Calculated properties

When a free-standing (001) film of 6 cation layers cut from β (C2/m) Ga2O3 (indexed on a 12.2 × 3.0 × 5.8 Å cell, 2×1 cell, with 1 × (O replaced by 2 Cl) on each face per 37 Å² cell) is calculated with r2SCAN+rVV10 (remark: not checked against measurements), the surface excess stress parallel to the cell edge of length 6.08 Å (positive values indicate tension) is 0.35 N/m, the surface stress f_⊥ (perpendicular to the 6.08 Å cell edge, positive for tension) is 1.18 N/m and the shear surface stress abs(f_12) (axis 1 along the 6.08 Å lattice vector) is 1.47 N/m.